First-principles data

La2TeS2 (P-3m1, No. 164) | r2SCAN+rVV10 | mean on-site interatomic force constant (IFC) for La 116 N/m | mean on-site interatomic force constant (IFC) for Te 64 N/m | mean on-site interatomic force constant (IFC) for S 103 N/m
Y5Ge3 (P6_3/mcm, No. 193) | r2SCAN meta-GGA | mean on-site interatomic force constant (IFC) for Y 99 N/m | mean on-site interatomic force constant (IFC) for Ge 95 N/m